First-principles data

A (112̄0)-oriented surface of Zr₄InGeN₂ in P6̄m2 (4.9 Å film) was studied in HISS, where its work function equals 3.31 eV.
Within r2SCAN meta-GGA, a (100)-oriented surface of Y₂ScTe₂ in P4/mbm (12.0 Å film) is found to have a work function of 3.48 eV.
A (100)-oriented surface of zirconium disilicide in Cmcm (3.7 Å film) was studied in SCAN+rVV10 (remark: doubtful), where its work function equals 4.41 eV. Measurements on ZrSi2 (Cmcm) find a work function of 3.95 eV.
A (110)-oriented surface of Zr₂Ni₂In in Cmmm (3.8 Å film) was studied in DFT (PBEsol), where its work function equals 3.66 eV.
A (100) slab of Sc₂Pt₅Zn (about 8 Å thick (on the ordered crystal's own axes)) was studied in MVS, where its work function equals 3.81 eV.
Within DFT-LDA, a (001) slab of Au₂Ga₅ (about 10 Å thick (on the ordered crystal's own axes), with Ag for the outermost Au) is found to have a work function of 4.38 eV.
Within r2SCAN+rVV10, a (101)-oriented surface of Rh₄CoAl₅ in P4/mmm (11.6 Å film) is found to have a work function of 3.98 eV.
Within HSE06 hybrid DFT, a (110)-oriented surface of B2 VRu in Pm3̄m (6.3 Å film) (remark: doubtful) is found to have a work function of 4.77 eV.
A (001) slab of HfZr₂Rh₃ (about 15 Å thick (on the ordered crystal's own axes)) was studied in optB86b-vdW, where its work function equals 4.05 eV.
Within HSE06 hybrid DFT, a (010)-oriented surface of PdTeSe in P2₁/m (9.8 Å film) is found to have a work function of 4.78 eV.
Within MS0, a (110)-oriented surface of HfTiAuCu in P4mm (11.6 Å film) is found to have a work function of 4.41 eV.
Within HISS, a (101̄0)-oriented surface of InAl₂C in P6₃/mmc (10.8 Å film) is found to have a work function of 3.78 eV.
The (10-10) surface of MgLa3Zn4 in R-3m (7.3 Å film) was studied in DFT (PBEsol), where its work function equals 3.14 eV.
Within DFT-LDA, a (101̄0)-oriented surface of ZrCu₂Ga in P6₃/mmc (10.8 Å film) is found to have a work function of 3.97 eV.
Within HSE06 hybrid DFT, a (101)-oriented surface of Ti₃Ru₂Pt in P4/mmm (11.7 Å film) is found to have a work function of 3.60 eV.
Within HSE06 hybrid DFT, a neutral vacant antimony site in a sheet of GaAl₃N₃Sb (32-atom cell) (remark: doubtful) is found to have a work function of 4.37 eV.